When Al3NiCoRh (1 1 0) in P4mm, No. 99 (thickness t = 4.1 Å) is calculated with BEEF-vdW, the near-Fermi-level density of states (DOS, window half-width ≈ 0.2 eV) is 0.741 states/eV per atom and the maximum local spin moment is 0.004 Bohr magnetons.
When Rb substituting for K (site 2 of 2) in NbNaK2O4 in I-4, No. 82 (1 out of 10) is calculated with AM05 (remark: doubtful: it includes the strain energy of another functional's geometry), the energy of substitution is 0.16 eV.
When the (11-20) surface of RbMoTeO6 in P312 (5.3 Å film) is calculated with r2SCAN meta-GGA (remark: doubtful: the cell's symmetry or starting geometry may have kept it from a lower structure), the near-Fermi-level density of states (DOS, window half-width ≈ 0.2 eV) is 0.040 states/eV per atom.
We ran PET-OMat-S (machine-learned potential) on a neutral Si-on-Cu antisite (next to 2 Cu and 1 Si) in Cu4Ca3Si2 in C2/m, No. 12 (supercell size: 27 atoms, reference: pure elements) and found that its formation energy is -0.73 eV.